Calculations on KHoSiS4 (P21) with r2SCAN shifted to the HSE06 gap (remark: 4f levels left out) yield an energy at which direct absorption first reaches 1 per micrometre of 4.16 eV, a theoretical absorption onset relative to the band gap of 0.26 eV, an energy at which direct absorption first reaches 10 per micrometre of 4.59 eV, an α_direct at λ = 589 nm of 0.00 per μm and an ideal PCE at 0.5 μm absorber thickness (direct transitions only) of 0.0 %.

With r2SCAN shifted to the HSE06 gap, we obtain for Li3AmO4 (No. 139) a n_∞ of 2.09, an ε_∞ of 4.35, a refractive index at 589 nm of 2.15, a long-wavelength Δn of 0.181, a Δn at 589 nm of 0.186 and an Abbe number V_d of 20.

Calculations on KAc2(IO6)(O2) (No. 10) with r2SCAN shifted to the HSE06 gap yield a refractive index (589 nm, nearly ⊥ ab plane) of 1.91, a real part of the refractive index at 589 nm with the electric field 6° off the a axis of 1.92 and a refractive index along the b axis at 589 nm of 1.92.

Calculations on Y4NiMn3O12 (No. 2) with r2SCAN+U yield a theoretical energy gap of 0.46 eV.

With r2SCAN+rVV10, we obtain for PbPuCl6 (R-3) a m_e* in the ab plane of 38 mₑ and an effective mass of electrons along the crystallographic c axis of 23 mₑ.

With HSE06, we obtain for Ag6PbF12 (No. 148) a largest sphere-integrated Ag moment magnitude of 0.23 μ_B.

With r²SCAN, we obtain for Y2TiPt4Ga3 (No. 115) a plasma frequency ω_p of 2.84 eV, a Fermi velocity v_F (rms) of 2.90 ×10⁵ m/s, a product of resistivity and mean free path of 19.3 ×10⁻¹⁶ Ω m², a min. plasma freq. of 1.57 eV, a highest plasma frequency ω_p in any direction of 3.29 eV and a ρλ along the most favorable axis of 14.5 ×10⁻¹⁶ Ω m².

Calculations on ZrMo4 (No. 87) with r²SCAN yield an ε_2^inter(3 eV) of 24 and an ε_2^inter(5 eV) of 16.

With r²SCAN, we obtain for Gd2HfO5 (No. 62) a formation energy of -3.73 eV/atom.

With r²SCAN, we obtain for Ni2RhSb (No. 123) a mean Bader effective charge Q_B of Ni of -0.01 e, a mean Bader effective charge Q_B of Rh of -0.48 e and a mean Bader effective charge Q_B of Sb of 0.49 e.

With r²SCAN, we obtain for Sr2Au4ZnGa3 (No. 115) an ε_2^inter(0.5 eV) of 72, an ε_2^inter(0.75 eV) of 31, an ε_2^inter(1 eV) of 28, an ε_2^inter(1.25 eV) of 30, an ε_2^inter(1.5 eV) of 26 and an ε_2^inter(2 eV) of 20.

Calculations on Na3LaEr2Te6 (C2/m) with r2SCAN+rVV10 yield an Er–Te nearest-neighbor distance of 3.06 Å, a Na–Te nearest-neighbor distance of 3.14 Å and a La–Te nearest-neighbor distance of 3.20 Å.

Calculations on Li3Ba2CdBi4 (No. 115) with r2SCAN+rVV10 yield a formation energy of -0.81 eV/atom.

Calculations on InMoF6 (Fm-3m) with r2SCAN+U yield an elastic shear modulus of 36.6 GPa, an E-modulus of 97.8 GPa, a ν of 0.34, a mass per unit volume of 3.84 g/cm^3, a bulk modulus of 99.9 GPa and a universal elastic anisotropy index of 9.4.

Calculations on Y5SiS4 (I4/m) with r²SCAN yield an electron occupation of the 4d subshell per yttrium atom of 2.1, an electron occupation of the 3p subshell per silicon atom of 3.2, a silicon 3p band centre (filled states only, Fermi level at zero) of -2.26 eV, an electron occupation of the 3p subshell per sulfur atom of 4.7 and a sulfur 3p band centre (filled states only, Fermi level at zero) of -5.31 eV.

Calculations on ScInS2 (P63/mmc) with r²SCAN yield a size of the In NMR quadrupolar coupling C_Q of 54.6 MHz, a highest-frequency In NQR line of 9.10 MHz, an electric field gradient (EFG) V_zz at sulfur nuclei of 1.68 ×10²¹ V/m², a sulfur electric field gradient (EFG) asymmetry parameter of 0.00, a size of the S NMR quadrupolar coupling C_Q of 2.81 MHz and a highest-frequency S NQR line of 1.41 MHz.